Simulation summary

tetragonal Y5PdIn4 (space group No. 123), (110) face, 7.4 Å thick layer / r²SCAN / mean distance to the nearest neighbour: 3.155 Å / distance between the film's outermost nuclei: 5.179 Å / shortest distance between two atoms: 2.788 Å
TiPdNiAu, (100)-oriented slab, thickness ≈ 8 Å, Cd substituted for the outermost Au / PBEsol / mean distance to the nearest neighbour: 2.585 Å / height between the outermost atoms: 6.587 Å / distance from a replaced site to the nearest atom of the rest of the film: 2.754 Å